First-principles data

| compound | space group | case | theory | remark | result | observed |
|---|---|---|---|---|---|---|
| BaSrO2 | #166 | copper interstitial (Cu(i)) | r2SCAN meta-GGA | may include the filling of a band | binding energy of a single interstitial Cu atom -3.75 eV | - |
| Ti5CuSb3(0001) | #193 | - | r2SCAN meta-GGA | - | surface energy 1.43 J m-2 | - |
| Fe3Al3Sn2 | P-1 | (01-1) surface | r2SCAN meta-GGA | - | WF 4.31 eV | - |
| Sr16TiGe15O48(100) | #225 | - | r2SCAN meta-GGA | may be polar | surface energy 1.31 J m-2 | - |
| Co3Sn7 | #229 | - | r2SCAN meta-GGA | - | bulk modulus B 104 GPa | - |
| Fe5Ga3Ge2 | #123 | - | r2SCAN meta-GGA | - | density ρ 7.83 g cm⁻³; formation energy with respect to competing phases 176 meV/atom; cohesive energy (E_coh) 3.88 eV per atom; total density of states (TDOS) at E_F 0.40 per eV per atom | - |
| TiRhZn | #194 | - | r2SCAN meta-GGA | - | atomic volume 14.4 Å^3/atom | - |
| MnRhBi3 | #65 | - | r2SCAN meta-GGA | - | density ρ 10.05 g cm⁻³; formation energy with respect to competing phases 26 meV/atom; cohesive energy (E_coh) 3.26 eV per atom; total density of states (TDOS) at E_F 0.38 per eV per atom | - |
| TaNb4C5(105) | #71 | - | r2SCAN meta-GGA | - | WF 3.61 eV | - |
| Zn2PtO4 | #74 | - | derived from HSE06, and from the study of doping limits (r2SCAN, against HSE06's band edges) | - | energy span from the hole-doping limit to the electron-doping limit 1.20 eV | - |
| Hf2CoCuGe2 | #156 | - | r2SCAN meta-GGA | - | atomic volume 15.7 Å^3/atom | - |
| BaRh4As12 | Im-3 | (301) surface | r2SCAN+rVV10 | - | surface energy 1.10 J m-2 | - |
| Tl2Te5 | #12 | - | HSE06 hybrid DFT | - | calculated direct gap E_g^dir 0.43 eV; calculated E_gap with SO coupling 0.00 eV | - |
| TaFe2B2 | #26 | - | r2SCAN meta-GGA | - | highest magnetic moment on any atom 2.40 μB; J_s 0.00 T; spin polarization ratio at the Fermi energy (absolute value) 0.00 %; energy of the lowest non-ferromagnetic order relative to the ferromagnetic state -19 meV per magnetic atom | - |
| InSb15Br48(10-1) | #8 | - | r2SCAN+rVV10 | - | surface energy 0.16 J m-2 | - |
| Ca7CuV8O16 | #5 | - | HSE06 hybrid DFT | - | calculated energy gap 1.62 eV | - |
| Ag2MgSiSe4 | #7 | - | HSE06 hybrid DFT | - | calculated energy gap 2.36 eV | - |
| beryllium(10-11) | #194 | - | r2SCAN meta-GGA | - | surface energy 1.95 J m-2 | Be (hcp, P63/mmc): mean surface energy = 1 J/m² |
| BaV3O8 | #11 | - | r2SCAN meta-GGA | - | G-modulus 33 GPa; elastic modulus 87 GPa | - |
| Ta5W4 | #139 | - | r2SCAN meta-GGA | - | bulk modulus B 245 GPa | - |
| La3Rh2B2N3 | I4/mmm | - | r2SCAN meta-GGA | - | ΔE_f -1.31 eV per atom | - |
| Cd2GeSiP4 | #82 | phosphorus self-interstitial (P(i)) | the study of a defect in DD-RSH-CAM (with r2SCAN's lattice and size correction) | - | donor level below the CBM (DD-RSH-CAM) 1.04 eV; DD-RSH-CAM acceptor ionisation energy of the defect, measured from the valence band edge 1.48 eV; DD-RSH-CAM energy separation between the deepest defect level and the nearer of the VBM and CBM 1.04 eV | - |
| LaHgGa | #186 | - | r2SCAN meta-GGA | - | G-modulus 41 GPa; elastic modulus 102 GPa | - |
| Cs4ZrTe4 | #137 | - | HSE06 hybrid DFT | - | calculated direct gap E_g^dir 3.10 eV | - |